DD-PBE0 on HSE06 geometries predicts that the V_Zn–Cu_Zn center in wurtzite ZnO (P63mc) (charge -1, spin 1, about Cs symmetry, nucleus: Zn with 4 O at 1.95 to 2.03 Å, 3.22 Å from the atom with the most spin, mean of 2 alike) (remark: the isotropic part lacks core polarization) has a ⁶⁷Zn Fermi contact parameter a of -2.65 MHz and a b(⁶⁷Zn) (hyperfine convention A∥ = a + 2b) of -0.44 MHz.
DD-PBE0 on HSE06 geometries predicts that the F_i–F_i center in ZnGaInO4 (P2/m) (Ga and Zn ordered in rows, charge -1, spin 1/2, about Cs symmetry, nucleus: Zn with 6 O at 2.00 to 2.29 Å, 2.24 Å from the atom with the most spin) (remark: this charge is never the stable one; the isotropic part lacks core polarization) has a ⁶⁷Zn Fermi contact parameter a of -21.3 MHz and a b(⁶⁷Zn) (hyperfine convention A∥ = a + 2b) of -1.58 MHz.